crystal, symmetry, method, diffusion Monte Carlo correction to the cohesive energy [eV/atom]
ZrSiO₄, "I4₁/amd, #141", "diffusion Monte Carlo on cohesion (with LDA's fixed nodes, against r2SCAN+rVV10)", -0.14
BrF₂, "P1, #1", "diffusion Monte Carlo on cohesion (with LDA's fixed nodes, against r2SCAN+rVV10)", -0.29